Calculated properties

## amorphous SiO2 slab bearing 4.1 OH per square nanometer of surface, band of the bend of OH bonded to Hf and Si (the lower in wavenumber of 2 such; one mode per cell) at the reacting site after the step (O)2HfCl2* + H2O → (O)2HfCl(OH)* + HCl (earlier: HfCl4 binds at O-H and loses Cl as HCl, then the grafted group loses Cl as HCl to another O-H), lateral cell size 1.5 nm²
r2SCAN+rVV10 results
remark: such values missed their lab check in r2SCAN+rVV10; one small patch, and a learned potential made the glass; the product may have lower forms; less sure, as it couples to atoms that were held
ω_harm: 511 1/cm
ω_harm (D in place of H): 386 1/cm